Calculated properties

An F atom (bonded to Ge; accepting an H bond from O; one of 4 alike) of intact adsorbed GeF4 on hydroxylated α-Al2O3(0001) surface with 15.3 bridging OH groups per nm² (adsorbed at an areal density of 0.73/nm²) was studied in HSE06 ΔSCF on r²SCAN+rVV10 geometries (remark: its lab check passed, but had no case like this), where its core-level F 1s binding energy (from the vacuum level of the adsorbate-free surface, calibrated to one measured line) equals 689.96 eV. Within r²SCAN ΔSCF on r²SCAN+rVV10 geometries, an F atom (bonded to Ti of the surface) of adsorbed atomic F on O-terminated TiN(111) (1 ML of O on the sites of the next N layer, with H on one third of the O atoms) (adsorbed at an areal density of 1.08/nm²) (remark: its lab check passed, but had no case like this; an idealized termination; a bond of the surface opens; the hole is probably overscreened in this small cell) is found to have a core-level F 1s binding energy (from the Fermi level, calibrated to one measured line) of 685.30 eV.